Within HSE06, a neutral W(Al) center in hexagonal niobium tungsten aluminum carbide (Nb₂WAlC₂) in P6₃mc (48-atom cell, chemical potentials of the pure elements) (remark: doubtful: it includes the strain energy of another functional's geometry) is found to have a defect formation enthalpy ΔHf of 2.0 eV.

A neutral Al(Ag) center (next to 2 Ag, 6 Al and 4 Co) in monoclinic intermetallic Co₃Ag₂Al₃ in C2 (32-atom cell, chemical potentials of the pure elements) was studied in AM05 (remark: doubtful: it includes the strain energy of another functional's geometry), where its defect formation enthalpy ΔHf equals -0.5 eV.